Calculated properties

crystal, method, interfacial energy σ [J/m^2]
TiNiGa contact on Si (001), r2SCAN, 0.79